Relaxed structures from a DFT study of B substituting for Si at the coincidence interface of tetragonal MoSi2(110) with O-terminated α-quartz SiO2(0001)

They can include metastable forms and reference structures, such as a clean host or a free molecule. Learned potentials proposed many of the starting structures, and made any amorphous part.

A slab (Mo47O84Si129, net moment 1.7 μB), relaxed in r2SCAN with the first 48 atoms held:
260
Lattice="13.5521 0 0 6.7438 11.755 0 0 0 35.76" pbc="T T F"
Si 11.735 5.017 15.068
Si 16.52 6.663 15.313
Si 7.005 3.799 15.428
Si 12.997 10.16 15.391
Si 10.858 0.272 15.528
Si 2.146 1.629 15.549
O 11.549 3.495 15.582
Si 7.978 8.313 15.636
O 16.354 5.294 16.173
O 13.618 8.91 16.209
O 2.365 0.235 16.319
O 11.591 6.006 16.345
O 16.378 7.924 16.29
O 7.434 2.557 16.372
O 6.739 5.064 16.422
O 17.234 10.795 16.534
O 12.468 11.173 16.567
O 11.331 1.356 16.683
O 1.94 2.75 16.739
O 8.478 7.139 16.692
O 7.2 9.367 16.652
Si 11.523 3.014 17.177
Si 16.282 5.297 17.862
Si 13.972 9.064 17.891
Si 16.12 10.508 17.946
Si 11.7 5.409 17.984
Si 7.162 2.565 18.054
Si 7.144 5.148 18.103
Si 9.457 6.569 18.131
Si 7.121 10.484 18.069
Si 11.685 10.558 18.084
Mo 9.457 11.721 18.245
Si 2.705 2.8 18.276
Mo 13.926 4.008 18.313
Mo 7.139 7.89 18.349
Mo 16.287 7.909 18.286
Mo 18.447 11.67 18.331
Mo 7.171 0.005 18.384
Mo 4.936 3.928 18.43
Mo 9.439 3.941 18.351
Si 13.987 6.564 18.393
Mo 11.673 7.933 18.424
Si 9.317 1.348 18.528
Si 4.974 1.372 18.454
Si 4.962 6.47 18.463
Si 9.544 9.224 18.472
Si 18.451 9.164 18.571
Si 13.327 1.708 18.715
O 4.023 2.935 6.502
O 4.989 1.68 6.694
O 5.429 7.738 6.849
O 13.773 0.629 6.862
O 8.92 5.31 6.885
O 11.011 8.503 6.966
O 15.114 11.375 7.11
O 15.072 5.349 7.187
O 7.621 11.171 7.706
Si 4.432 2.476 7.997
O 8.365 6.203 8.11
O 17.593 9.543 8.066
O 11.449 7.613 8.238
O 15.631 4.365 8.334
Si 5.092 8.264 8.332
Si 9.084 4.776 8.402
O 16.234 9.175 8.43
Si 13.542 0.547 8.46
Si 10.577 8.975 8.452
Si 15.375 10.635 8.485
Si 14.6 5.571 8.723
O 5.463 3.342 8.873
O 3.413 1.7 8.964
O 8.158 3.585 8.964
O 9.073 8.892 8.959
O 12.117 0.211 9.079
O 10.513 4.702 9.112
O 6.395 8.837 9.107
O 13.12 5.207 9.18
O 11.343 10.196 9.183
O 4.345 7.208 9.312
O 14.04 10.125 9.264
O 14.305 1.575 9.437
O 16.224 11.609 9.483
O 15.196 6.768 9.616
Si 6.765 3.546 9.797
Si 7.781 8.753 9.907
Si 11.767 5.089 10.046
Si 2.237 1.771 10.059
Si 12.685 10.219 10.106
Si 10.921 0.046 10.151
Si 16.656 7.012 10.31
O 6.63 4.957 10.572
O 7.83 7.361 10.73
O 6.849 2.323 10.844
O 2.296 3.209 10.776
O 11.476 6.479 10.828
O 7.868 9.998 10.947
O 10.85 1.416 11.001
O 12.665 11.579 10.99
O 2.45 0.577 11.14
O 11.971 3.874 11.104
O 3.408 5.645 11.136
O 12.578 8.934 11.085
O 17.996 10.537 11.127
O 16.548 8.271 11.333
Si 7.287 6.072 11.529
Si 6.498 1.086 11.808
Si 2.72 4.361 11.815
Si 12.04 7.618 11.83
Si 11.323 2.636 11.919
Si 8.5 11.104 11.93
Si 17.296 9.469 12.122
O 8.596 5.429 12.245
O 14.881 4.821 12.503
O 7.883 0.68 12.561
O 6.134 6.499 12.576
O 13.294 7.01 12.641
O 10.002 3.185 12.689
O 3.8 3.751 12.841
O 10.805 8.068 12.797
O 7.253 11.658 12.806
O 5.364 1.558 12.876
O 12.453 2.072 12.941
O 9.652 10.467 12.88
O 16.196 10.277 13.006
O 18.443 8.817 13.078
Si 9.337 4.507 13.334
Si 14.187 5.937 13.437
Si 15.329 11.478 13.645
Si 13.249 0.924 13.745
Si 4.569 2.668 13.742
Si 5.538 7.471 13.714
Si 10.366 9.304 13.742
O 10.548 5.352 14.018
O 15.357 6.735 14.197
O 8.23 4.088 14.431
O 13.206 5.15 14.447
O 11.714 9.811 14.478
O 14.146 10.862 14.54
O 12.171 0.048 14.615
O 9.581 0.607 14.607
O 4.424 6.691 14.581
O 6.829 7.838 14.638
O 14.325 1.654 14.71
O 3.458 1.943 14.671
O 5.636 3.469 14.653
O 9.278 8.84 14.869
Mo 1.567 1.972 20.508
Si 8.337 3.293 20.508
Si 12.816 3.395 20.533
Si 6.065 4.569 20.543
Si 10.571 4.593 20.456
Si 15.079 4.616 20.506
Si 10.585 7.222 20.544
Si 15.124 7.236 20.526
Si 8.279 8.502 20.545
Si 12.829 8.548 20.522
Si 8.316 11.128 20.501
Si 12.837 11.11 20.512
Si 17.318 11.126 20.503
Si 8.299 0.642 20.616
Si 3.796 0.655 20.554
Mo 6.054 1.977 20.625
Mo 10.6 1.964 20.597
Si 3.813 3.317 20.579
Mo 3.802 5.922 20.625
Mo 8.318 5.919 20.552
Mo 12.84 5.934 20.569
Si 6.075 7.207 20.588
Si 17.305 8.512 20.629
Mo 6.064 9.819 20.626
Mo 10.553 9.836 20.636
Mo 15.095 9.82 20.627
Si 12.836 0.567 20.683
Mo 2.674 0.042 22.832
Si 4.95 1.335 22.804
Si 9.483 1.342 22.796
Si 13.992 1.35 22.828
Si 2.663 2.637 22.826
Si 7.19 2.634 22.828
Si 11.709 2.643 22.841
Mo 4.93 3.942 22.844
Mo 9.455 3.944 22.808
Mo 13.968 3.94 22.807
Si 7.198 5.259 22.799
Si 11.711 5.261 22.787
Si 16.225 5.251 22.843
Si 4.915 6.549 22.827
Si 9.425 6.55 22.778
Si 13.95 6.56 22.774
Mo 11.703 7.864 22.828
Si 9.44 9.173 22.811
Si 13.97 9.183 22.808
Si 18.487 9.177 22.846
Si 11.705 10.478 22.835
Si 16.206 10.471 22.825
Mo 7.209 0.032 22.86
Mo 11.721 0.033 22.858
Mo 7.178 7.863 22.853
Mo 16.224 7.864 22.862
Si 7.176 10.464 22.857
Si 8.331 3.311 25.048
Si 10.555 4.605 25.037
Si 15.104 7.218 25.024
Si 3.787 0.646 25.059
Si 8.333 0.689 25.118
Si 12.859 0.7 25.107
Mo 1.553 1.99 25.084
Mo 6.06 1.979 25.097
Mo 10.605 2.021 25.116
Si 6.038 4.576 25.085
Si 15.086 4.582 25.12
Mo 3.788 5.886 25.092
Mo 8.308 5.909 25.066
Mo 12.845 5.912 25.064
Si 6.046 7.219 25.141
Si 10.59 7.227 25.064
Si 8.309 8.498 25.105
Si 12.825 8.522 25.096
Si 17.375 8.545 25.134
Mo 6.048 9.828 25.096
Mo 10.572 9.807 25.054
Mo 15.089 9.832 25.098
Si 8.295 11.118 25.09
Si 12.836 11.138 25.131
Si 17.358 11.129 25.14
Si 3.81 3.282 25.153
Si 12.845 3.3 25.155
Si 11.627 5.249 27.205
Mo 9.394 11.695 27.216
Mo 7.195 0.096 27.325
Mo 11.72 0.093 27.328
Si 4.872 1.187 27.291
Si 7.242 2.685 27.256
Mo 9.445 4.003 27.252
Si 7.125 5.2 27.285
Si 9.489 6.624 27.306
Si 13.995 6.634 27.254
Mo 7.178 7.804 27.323
Mo 11.744 7.812 27.276
Mo 16.23 7.907 27.256
Si 9.487 9.148 27.328
Si 11.642 10.396 27.348
Si 14.004 1.314 27.449
Si 9.482 1.437 27.446
Si 2.642 2.418 27.395
Mo 4.932 3.863 27.375
Mo 13.948 4.013 27.355
Si 16.247 5.417 27.373
Si 4.909 6.522 27.397
Si 13.988 9.245 27.365
Si 7.14 10.421 27.355
Si 16.178 10.622 27.424
Mo 11.751 2.662 27.585
Mo 18.461 9.141 27.724
Si 6.06 1.973 29.126
Si 2.693 3.931 29.112
Si 12.823 5.774 29.145
Si 8.317 5.87 29.169
Si 16.234 9.146 29.4
Si 17.882 10.765 29.541

A slab (BMo47O84Si128, net moment 1.7 μB), relaxed in r2SCAN with the first 48 atoms held:
260
Lattice="13.5521 0 0 6.7438 11.755 0 0 0 35.76" pbc="T T F"
Si 11.735 5.017 15.068
Si 16.52 6.663 15.313
Si 7.005 3.799 15.428
Si 12.997 10.16 15.391
Si 10.858 0.272 15.528
Si 2.146 1.629 15.549
O 11.549 3.495 15.582
Si 7.978 8.313 15.636
O 16.354 5.294 16.173
O 13.618 8.91 16.209
O 2.365 0.235 16.319
O 11.591 6.006 16.345
O 16.378 7.924 16.29
O 7.434 2.557 16.372
O 6.739 5.064 16.422
O 17.234 10.795 16.534
O 12.468 11.173 16.567
O 11.331 1.356 16.683
O 1.94 2.75 16.739
O 8.478 7.139 16.692
O 7.2 9.367 16.652
Si 11.523 3.014 17.177
Si 16.282 5.297 17.862
Si 13.972 9.064 17.891
Si 16.12 10.508 17.946
Si 11.7 5.409 17.984
Si 7.162 2.565 18.054
Si 7.144 5.148 18.103
Si 9.457 6.569 18.131
Si 7.121 10.484 18.069
Si 11.685 10.558 18.084
Mo 9.457 11.721 18.245
Si 2.705 2.8 18.276
Mo 13.926 4.008 18.313
Mo 7.139 7.89 18.349
Mo 16.287 7.909 18.286
Mo 18.447 11.67 18.331
Mo 7.171 0.005 18.384
Mo 4.936 3.928 18.43
Mo 9.439 3.941 18.351
Si 13.987 6.564 18.393
Mo 11.673 7.933 18.424
Si 9.317 1.348 18.528
Si 4.974 1.372 18.454
Si 4.962 6.47 18.463
Si 9.544 9.224 18.472
Si 18.451 9.164 18.571
Si 13.327 1.708 18.715
O 4.021 2.939 6.503
O 4.987 1.683 6.692
O 5.433 7.738 6.85
O 13.777 0.624 6.863
O 8.92 5.308 6.886
O 11.011 8.505 6.966
O 15.118 11.377 7.111
O 15.072 5.353 7.187
O 7.624 11.168 7.711
Si 4.433 2.477 7.997
O 8.365 6.202 8.111
O 17.593 9.543 8.066
O 11.449 7.614 8.236
O 15.631 4.368 8.332
Si 5.092 8.263 8.332
Si 9.085 4.775 8.403
O 16.233 9.175 8.428
Si 13.543 0.545 8.461
Si 10.577 8.974 8.453
Si 15.376 10.635 8.485
Si 14.6 5.572 8.722
O 5.464 3.34 8.874
O 3.413 1.7 8.964
O 8.159 3.583 8.965
O 9.073 8.889 8.958
O 12.117 0.21 9.078
O 10.514 4.702 9.113
O 6.393 8.835 9.11
O 13.12 5.207 9.179
O 11.342 10.194 9.186
O 4.344 7.207 9.31
O 14.039 10.125 9.262
O 14.305 1.575 9.437
O 16.224 11.608 9.485
O 15.195 6.768 9.618
Si 6.766 3.546 9.798
Si 7.781 8.753 9.907
Si 11.768 5.09 10.046
Si 2.237 1.771 10.059
Si 12.686 10.219 10.106
Si 10.923 0.046 10.152
Si 16.656 7.013 10.31
O 6.63 4.959 10.57
O 7.83 7.363 10.734
O 6.849 2.326 10.849
O 2.296 3.21 10.774
O 11.477 6.482 10.826
O 7.869 10 10.945
O 10.852 1.418 10.998
O 12.666 11.581 10.987
O 2.451 0.579 11.141
O 11.971 3.877 11.106
O 3.408 5.646 11.137
O 12.581 8.936 11.087
O 17.998 10.538 11.129
O 16.55 8.272 11.331
Si 7.288 6.072 11.529
Si 6.499 1.086 11.809
Si 2.72 4.361 11.815
Si 12.041 7.619 11.83
Si 11.323 2.637 11.919
Si 8.5 11.105 11.929
Si 17.297 9.469 12.123
O 8.596 5.428 12.244
O 14.881 4.82 12.504
O 7.883 0.678 12.56
O 6.134 6.497 12.577
O 13.294 7.009 12.64
O 10.002 3.184 12.689
O 3.802 3.75 12.839
O 10.806 8.068 12.797
O 7.252 11.658 12.806
O 5.364 1.556 12.878
O 12.453 2.072 12.941
O 9.652 10.467 12.88
O 16.197 10.277 13.007
O 18.444 8.816 13.078
Si 9.337 4.506 13.334
Si 14.188 5.936 13.438
Si 15.33 11.477 13.646
Si 13.248 0.924 13.744
Si 4.569 2.667 13.742
Si 5.539 7.47 13.715
Si 10.366 9.304 13.742
O 10.549 5.351 14.017
O 15.357 6.735 14.196
O 8.23 4.089 14.431
O 13.206 5.15 14.447
O 11.713 9.812 14.478
O 14.146 10.862 14.539
O 12.171 0.048 14.615
O 9.581 0.607 14.607
O 4.424 6.69 14.582
O 6.829 7.838 14.638
O 14.325 1.654 14.709
O 3.458 1.943 14.671
O 5.636 3.469 14.653
O 9.279 8.839 14.868
Mo 1.566 1.972 20.51
Si 8.337 3.291 20.51
Si 12.815 3.393 20.535
Si 6.065 4.567 20.543
Si 10.569 4.591 20.458
Si 15.076 4.616 20.503
Si 10.582 7.222 20.544
Si 15.121 7.237 20.521
Si 8.279 8.502 20.545
Si 12.826 8.548 20.52
Si 8.317 11.129 20.504
Si 12.835 11.111 20.512
Si 17.319 11.128 20.497
Si 8.297 0.644 20.616
Si 3.795 0.655 20.557
Mo 6.054 1.975 20.628
Mo 10.6 1.962 20.604
Si 3.813 3.315 20.578
Mo 3.801 5.92 20.622
Mo 8.317 5.917 20.557
Mo 12.838 5.932 20.57
Si 6.077 7.207 20.585
Si 17.305 8.513 20.624
Mo 6.064 9.822 20.629
Mo 10.551 9.838 20.637
Mo 15.094 9.822 20.621
Si 12.839 0.571 20.685
Mo 2.673 0.042 22.844
Si 4.951 1.337 22.808
Si 9.482 1.342 22.797
Si 13.997 1.351 22.842
Si 2.664 2.636 22.825
Si 7.189 2.634 22.843
Si 11.71 2.643 22.848
Mo 4.928 3.938 22.843
Mo 9.454 3.938 22.815
Mo 13.966 3.937 22.817
Si 7.198 5.254 22.805
Si 11.704 5.267 22.784
Si 16.22 5.252 22.833
Si 4.916 6.544 22.816
Si 9.42 6.547 22.784
Si 13.944 6.566 22.767
Mo 11.695 7.871 22.827
Mo 16.221 7.867 22.847
Si 9.439 9.175 22.814
Si 13.964 9.185 22.795
Si 18.491 9.177 22.836
Si 11.698 10.48 22.84
Si 16.204 10.473 22.809
Mo 7.208 0.03 22.864
Mo 11.734 0.037 22.871
Mo 7.177 7.866 22.853
Si 7.18 10.467 22.858
Si 10.538 4.607 25.03
Mo 12.831 5.939 25.048
Si 15.107 7.247 25.011
Si 3.809 0.647 25.059
Si 8.325 0.691 25.125
Mo 1.577 2.008 25.105
Mo 6.06 1.975 25.109
Mo 10.608 2.006 25.13
Si 3.786 3.284 25.134
Si 8.319 3.297 25.082
Si 6.037 4.571 25.093
Si 15.08 4.61 25.113
Mo 3.787 5.893 25.07
Mo 8.3 5.898 25.074
Si 6.043 7.197 25.124
Si 10.572 7.224 25.07
Si 8.306 8.489 25.099
Si 12.816 8.531 25.079
Si 17.372 8.53 25.092
Mo 6.034 9.817 25.117
Mo 10.56 9.815 25.077
Mo 15.088 9.835 25.082
Si 8.297 11.139 25.12
Si 12.834 11.14 25.14
Si 17.359 11.131 25.09
Si 12.861 0.711 25.153
Si 12.85 3.334 25.157
B 3.043 2.246 27.044
Mo 9.464 3.961 27.241
Si 11.593 5.242 27.186
Si 14.007 6.732 27.2
Mo 16.259 7.968 27.239
Mo 7.215 0.049 27.32
Mo 11.745 0.024 27.321
Mo 4.833 3.848 27.323
Si 7.103 5.173 27.334
Si 16.247 5.455 27.338
Si 9.456 6.588 27.331
Mo 7.146 7.786 27.284
Mo 11.73 7.823 27.285
Si 13.956 9.26 27.35
Si 16.219 10.653 27.294
Mo 9.37 11.738 27.283
Si 4.902 1.206 27.387
Si 7.221 2.658 27.351
Mo 13.898 4.219 27.37
Si 4.903 6.514 27.415
Si 9.496 9.135 27.355
Si 7.204 10.27 27.353
Si 11.625 10.421 27.37
Si 9.503 1.403 27.494
Mo 11.778 2.606 27.537
Si 14.532 1.877 27.586
Mo 18.428 9.171 27.619
Si 2.617 3.537 28.643
Si 0.316 0.173 29.005
Si 12.752 6.004 29.074
Si 8.3 5.873 29.209
Si 15.551 9.411 29.241
Si 6.041 1.996 29.254

A slab (BMo47O84Si128, net moment 1.7 μB), relaxed in r2SCAN with the first 48 atoms held:
260
Lattice="13.5521 0 0 6.7438 11.755 0 0 0 35.76" pbc="T T F"
Si 11.735 5.017 15.068
Si 16.52 6.663 15.313
Si 7.005 3.799 15.428
Si 12.997 10.16 15.391
Si 10.858 0.272 15.528
Si 2.146 1.629 15.549
O 11.549 3.495 15.582
Si 7.978 8.313 15.636
O 16.354 5.294 16.173
O 13.618 8.91 16.209
O 2.365 0.235 16.319
O 11.591 6.006 16.345
O 16.378 7.924 16.29
O 7.434 2.557 16.372
O 6.739 5.064 16.422
O 17.234 10.795 16.534
O 12.468 11.173 16.567
O 11.331 1.356 16.683
O 1.94 2.75 16.739
O 8.478 7.139 16.692
O 7.2 9.367 16.652
Si 11.523 3.014 17.177
Si 16.282 5.297 17.862
Si 13.972 9.064 17.891
Si 16.12 10.508 17.946
Si 11.7 5.409 17.984
Si 7.162 2.565 18.054
Si 7.144 5.148 18.103
Si 9.457 6.569 18.131
Si 7.121 10.484 18.069
Si 11.685 10.558 18.084
Mo 9.457 11.721 18.245
Si 2.705 2.8 18.276
Mo 13.926 4.008 18.313
Mo 7.139 7.89 18.349
Mo 16.287 7.909 18.286
Mo 18.447 11.67 18.331
Mo 7.171 0.005 18.384
Mo 4.936 3.928 18.43
Mo 9.439 3.941 18.351
Si 13.987 6.564 18.393
Mo 11.673 7.933 18.424
Si 9.317 1.348 18.528
Si 4.974 1.372 18.454
Si 4.962 6.47 18.463
Si 9.544 9.224 18.472
Si 18.451 9.164 18.571
Si 13.327 1.708 18.715
O 4.019 2.94 6.504
O 4.985 1.684 6.69
O 5.431 7.736 6.849
O 13.781 0.622 6.864
O 8.92 5.31 6.887
O 11.012 8.505 6.965
O 15.118 11.374 7.11
O 15.074 5.352 7.188
O 7.631 11.169 7.713
Si 4.434 2.478 7.996
O 8.366 6.203 8.113
O 17.596 9.543 8.065
O 11.452 7.614 8.235
O 15.634 4.368 8.333
Si 5.095 8.263 8.331
Si 9.087 4.776 8.404
O 16.237 9.175 8.43
Si 13.548 0.545 8.462
Si 10.58 8.975 8.452
Si 15.378 10.635 8.486
Si 14.602 5.572 8.723
O 5.468 3.341 8.87
O 3.418 1.7 8.966
O 8.162 3.585 8.967
O 9.078 8.89 8.962
O 12.122 0.21 9.079
O 10.517 4.704 9.112
O 6.398 8.836 9.106
O 13.123 5.208 9.181
O 11.347 10.196 9.183
O 4.347 7.209 9.312
O 14.044 10.125 9.266
O 14.308 1.577 9.437
O 16.228 11.609 9.483
O 15.197 6.769 9.617
Si 6.768 3.548 9.797
Si 7.783 8.754 9.907
Si 11.77 5.091 10.047
Si 2.241 1.772 10.06
Si 12.689 10.221 10.106
Si 10.926 0.047 10.151
Si 16.658 7.014 10.311
O 6.63 4.961 10.569
O 7.83 7.364 10.735
O 6.848 2.329 10.849
O 2.299 3.211 10.776
O 11.478 6.483 10.826
O 7.868 10.002 10.944
O 10.855 1.419 10.998
O 12.667 11.583 10.987
O 2.453 0.579 11.141
O 11.972 3.878 11.106
O 3.41 5.648 11.138
O 12.581 8.937 11.087
O 18 10.539 11.129
O 16.55 8.274 11.332
Si 7.287 6.074 11.529
Si 6.498 1.089 11.808
Si 2.721 4.363 11.816
Si 12.041 7.62 11.831
Si 11.324 2.639 11.919
Si 8.499 11.106 11.929
Si 17.297 9.471 12.123
O 8.594 5.429 12.245
O 14.88 4.822 12.501
O 7.882 0.682 12.562
O 6.132 6.499 12.576
O 13.292 7.011 12.643
O 10.001 3.185 12.687
O 3.799 3.753 12.843
O 10.805 8.07 12.796
O 7.251 11.661 12.803
O 5.362 1.558 12.875
O 12.451 2.074 12.943
O 9.649 10.468 12.882
O 16.197 10.28 13.005
O 18.443 8.818 13.079
Si 9.337 4.507 13.334
Si 14.187 5.937 13.437
Si 15.329 11.479 13.646
Si 13.248 0.925 13.744
Si 4.568 2.668 13.743
Si 5.538 7.471 13.715
Si 10.365 9.305 13.742
O 10.549 5.351 14.017
O 15.357 6.734 14.196
O 8.23 4.088 14.431
O 13.206 5.15 14.447
O 11.713 9.812 14.478
O 14.146 10.862 14.54
O 12.171 0.048 14.615
O 9.581 0.608 14.608
O 4.425 6.691 14.582
O 6.829 7.838 14.638
O 14.325 1.653 14.709
O 3.458 1.943 14.671
O 5.636 3.469 14.653
O 9.279 8.839 14.869
Mo 1.568 1.969 20.506
Si 8.337 3.291 20.51
Si 12.815 3.394 20.531
Si 6.067 4.567 20.544
Si 10.571 4.59 20.456
Si 15.078 4.618 20.503
Si 10.584 7.222 20.542
Si 15.122 7.236 20.526
Si 8.28 8.501 20.545
Si 12.828 8.547 20.52
Si 8.318 11.127 20.503
Si 12.836 11.111 20.513
Si 17.317 11.125 20.496
Si 8.297 0.642 20.617
Si 3.798 0.654 20.558
Mo 6.054 1.975 20.63
Mo 10.6 1.961 20.602
Si 3.816 3.317 20.576
Mo 3.803 5.92 20.623
Mo 8.319 5.916 20.555
Mo 12.841 5.933 20.568
Si 6.077 7.205 20.586
Si 17.302 8.51 20.632
Mo 6.064 9.819 20.629
Mo 10.552 9.839 20.637
Mo 15.094 9.821 20.622
Si 12.837 0.566 20.679
Mo 2.675 0.044 22.846
Si 4.951 1.335 22.815
Si 9.481 1.34 22.796
Si 13.995 1.351 22.825
Si 2.668 2.64 22.804
Si 7.19 2.632 22.84
Si 11.71 2.641 22.844
Mo 4.934 3.941 22.847
Mo 9.458 3.936 22.816
Mo 13.97 3.935 22.802
Si 7.202 5.255 22.804
Si 11.714 5.262 22.777
Si 16.225 5.257 22.834
Si 4.916 6.547 22.819
Si 9.427 6.546 22.779
Si 13.949 6.563 22.782
Mo 11.697 7.867 22.82
Si 9.444 9.173 22.813
Si 13.97 9.182 22.795
Si 18.487 9.171 22.841
Si 11.701 10.48 22.841
Si 16.202 10.467 22.81
Mo 7.208 0.032 22.869
Mo 11.728 0.027 22.859
Mo 7.18 7.865 22.855
Mo 16.218 7.862 22.866
Si 7.18 10.461 22.852
Si 10.557 4.605 25.035
Si 3.791 0.657 25.085
Si 8.322 0.689 25.133
Si 12.848 0.694 25.104
Mo 1.558 2.002 25.078
Mo 6.053 1.983 25.12
Mo 10.611 2.001 25.131
Si 3.814 3.299 25.142
Si 8.328 3.304 25.067
Si 6.043 4.577 25.098
Si 15.088 4.599 25.08
Mo 3.793 5.893 25.078
Mo 8.319 5.899 25.067
Mo 12.854 5.917 25.059
Si 6.051 7.195 25.128
Si 10.591 7.21 25.06
Si 15.081 7.233 25.103
Si 8.317 8.485 25.101
Si 12.819 8.521 25.054
Si 17.361 8.521 25.121
Mo 6.034 9.816 25.12
Mo 10.566 9.814 25.08
Mo 15.087 9.838 25.09
Si 8.303 11.12 25.108
Si 12.831 11.143 25.149
Si 17.359 11.133 25.091
Si 12.83 3.318 25.166
B 14.026 6.596 26.934
Mo 9.477 3.968 27.24
Si 11.642 5.231 27.224
Mo 11.815 7.774 27.247
Mo 7.218 0.05 27.346
Mo 11.775 0.057 27.334
Si 13.971 1.575 27.271
Si 2.702 2.479 27.349
Si 7.235 2.659 27.306
Mo 13.948 4.155 27.334
Si 7.142 5.184 27.306
Si 16.139 5.526 27.296
Si 9.491 6.603 27.333
Mo 7.165 7.768 27.285
Mo 16.198 7.999 27.285
Si 13.912 9.221 27.288
Si 16.227 10.657 27.291
Mo 9.337 11.723 27.291
Si 4.896 1.168 27.363
Mo 4.915 3.894 27.383
Si 4.89 6.531 27.418
Si 9.528 9.115 27.37
Si 7.223 10.225 27.35
Si 11.618 10.397 27.388
Si 9.496 1.397 27.476
Mo 11.694 2.659 27.643
Mo 18.424 9.177 27.6
Si 13.132 6.228 28.783
Si 2.679 4.034 29.044
Si 0.363 0.074 29.062
Si 5.971 2.123 29.197
Si 8.318 5.861 29.203
Si 15.351 9.52 29.199
